At the DFT (r2SCAN) level, a neutral Be vacancy in BeCN2 [Pnma] shows a vacancy-induced change in total magnetic moment of 0.00 Bohr magnetons.
According to r²SCAN+rVV10, a neutral Cd vacancy in MgHg2CdTe4 [I-42m] has a vacancy-induced change in total magnetic moment of 0.00 Bohr magnetons.
At the DFT (r2SCAN) level, a neutral vacant silicon site in Si₂P₂H₇ [P1̄] shows a vacancy-induced change in total magnetic moment of 0.00 Bohr magnetons.
At the DFT (r2SCAN) level, a neutral vacant selenium site in Al₄As₂Se₃ [Imm2] shows a vacancy-induced change in total magnetic moment of 0.00 Bohr magnetons.
At the r²SCAN+U level, a neutral vacant oxygen site in NiSnO₃ [R3̄] shows a vacancy-induced change in total magnetic moment of 0.00 Bohr magnetons.
At the r²SCAN+rVV10 level, a neutral vacant mercury site in HgSnBi₂ [Pmmn] shows a vacancy-induced change in total magnetic moment of 0.00 Bohr magnetons.
According to r²SCANh, a neutral vacant cadmium site in Cd₃Zn₇Al₄Se₁₅ [P1] has a vacancy-induced change in total magnetic moment of 0.00 Bohr magnetons.
At the r²SCAN+rVV10 level, a neutral vacant selenium site in ZnSc₂Se₄ [P6₃mc] shows a vacancy-induced change in total magnetic moment of 0.00 Bohr magnetons.
According to DFT (r2SCAN), a neutral vacant carbon site in Y₂Cr₂C₃ [C2/m] has a vacancy-induced change in total magnetic moment of 0.01 Bohr magnetons.
According to r²SCAN+U, a neutral vacant titanium site in CaTi₂O₄ [Cmcm] has a vacancy-induced change in total magnetic moment of 0.00 Bohr magnetons.
According to r²SCAN+rVV10, a neutral vacant thorium site in Ca₂ThBrF₅ [R3̄m] has a vacancy-induced change in total magnetic moment of 0.00 Bohr magnetons.
According to DFT (r2SCAN), a neutral vacant silver site in Ag₂MgSiSe₃S [Cm] has a vacancy-induced change in total magnetic moment of 0.00 Bohr magnetons.
At the DFT (r2SCAN) level, a neutral vacant oxygen site in Ba₆Ta₅O₁₈ [R3̄m] shows a vacancy-induced change in total magnetic moment of 0.00 Bohr magnetons.
According to r²SCAN+rVV10, a neutral vacant zinc site in ZnBe₃Te₄ [P3m1] has a vacancy-induced change in total magnetic moment of 0.00 Bohr magnetons.
At the DFT (r2SCAN) level, a neutral vacant bismuth site in Bi₂ZrO₄Se [P4/mmm] (remark: unsure) shows a vacancy-induced change in total magnetic moment of 0.00 Bohr magnetons.
At the DFT (r2SCAN) level, a neutral vacant nitrogen site in ScW₂N₄ [Pnnm] shows a vacancy-induced change in total magnetic moment of 0.00 Bohr magnetons.